Computed values

formula; space group; system; theory; remark; result
rutile PtO2; P42/mnm; r2SCAN structure; r2SCAN+SOC + Boltzmann transport with a constant relaxation time; "the same calculation in r2SCAN missed its lab check on Hall coefficients for a constant mean free path; it has a gap, or nearly one, in some functional, so may be no metal; the lattice has imaginary phonons at 295 K in one or more functionals; a component's sign depends on the scattering that is assumed"; "ordinary weak-field Hall coefficient at 295 K (negative if electron-like) (field along a) -29.9 ×10⁻¹⁰ m³/C; ordinary weak-field Hall coefficient at 295 K (negative if electron-like) (field along c) -19.3 ×10⁻¹⁰ m³/C; ordinary weak-field Hall coefficient at 295 K (negative if electron-like) (averaged over directions) -26.4 ×10⁻¹⁰ m³/C"
moly disilicide; I4/mmm, tetragonal; free-standing 1.13 nm thick (110) film, 5 atomic layers thick, top surface covered by an ordered nitrogen overlayer at 5.6 atoms nm⁻²; r2SCAN; this method missed its lab check on elements' work functions; work function (mean of the top and bottom faces) 4.55 eV
a free-standing (011) film of 8 cation layers cut from polar orthorhombic (Pca21) Hf0.5Zr0.5O2; -; polar axis c, Hf and Zr in alternate planes, with 3 × (O replaced by 2 F) on each face per 37 Å² cell; r2SCAN+rVV10; "not checked against measurements; rough"; energy of a triplet state above the singlet 4.7 eV
In-Ga-Zn oxide (amorphous, 1:1:2 metal atomic ratio); -; Zn atom (bonded to 4 O at 1.84 to 2.05 Å), pristine, quenched model 4; r2SCAN; "such values missed their lab check; a learned potential made the glass"; "quadrupole coupling C_Q of ⁶⁷Zn -29.4 MHz; field-gradient asymmetry η 0.48"
Sn-doped rutile TiO₂ (2 Sn replacing Ti in 8 formula units); -; one quasi-random cell, stress-free, space group P1, the ideal rutile cell's axes a ≤ b, single domain at 0 K and fixed strain; LDA; "the same calculation in r2SCAN+rVV10 missed its lab check; functionals disagree on how polar it is; seems to include a switch that may be irreversible; the cell is polar, so this may be a frozen ferroelectric's response; undoped rutile TiO2 comes out much too soft"; "permittivity between fields of ±1 MV/cm (along b) 195; polarization induced by 1 MV/cm (along b, in the stiffer sense) 10.41 μC/cm²; energy density stored at 1 MV/cm (along b, in the stiffer sense) 4.42 J/cm³; polarization induced by 1 MV/cm (along b, in the softer sense) 23.94 μC/cm²; energy density stored at 1 MV/cm (along b, in the softer sense) 4.52 J/cm³"
solution-phase reaction SiHF(SiH₃)₂ + H₂O → SiHF(OH)(SiH₃) + SiH₄ (solvent: water); -; 1 M in pure H2O, no dissociation, no explicit solvent waters; PBE0-D3(BJ)/SMD//B3LYP-D4; checked against only a few measurements; Gibbs energy of reaction at 25 °C -91.4 kJ/mol
In-Ga-Zn oxide (amorphous, 1:3:6 metal atomic ratio); -; "O atom (bonded to 1 Ga and 2 Zn; 2.73 Å from the defect) at an O vacancy holding one H (charge -1; as H on metal; the missing O was bonded to 2 Ga and 2 Zn; nearest metals Ga at 1.8 Å, Ga at 2.2 Å, Zn at 2.4 Å, Zn at 2.6 Å and Zn at 2.9 Å)"; r2SCAN; "not checked against measurements; a learned potential made the glass; metals trap two of the electrons, and in HSE06 such forms are almost never as stable as charge +1; without the cell's charged background, about 0.2 eV higher per unit of positive charge; with the core hole its sign may differ"; "initial-state O 1s binding-energy shift (relative to its element's mean in the defect-free film) -0.41 eV; initial-state O 1s binding-energy shift (relative to the same atom without the defect) -0.11 eV"
amorphous Zr2Al2O7; -; reaction Al-O + NH3 → Al-NH2 + H-O of one molecule with one Al-O bond, at one 1.85 Å bond picked for a low transition state, with the attacked Al bonded to 5 O, and the leaving O to 1 Al and 3 Zr at angles of 91°, 101° and 110° to the bond, at the transition state; r2SCAN+rVV10; "a learned potential made the glass; other bonds change too; the attacked bond doesn't fully break"; "imaginary wavenumber with the rest of the glass held still 422 cm-1; distance from the attacked Al to the leaving O 1.98 Å; distance from the attacked Al to the molecule's N 2.07 Å; distance from the molecule's N to the transferred H 1.49 Å; distance from the leaving O to the transferred H 1.10 Å"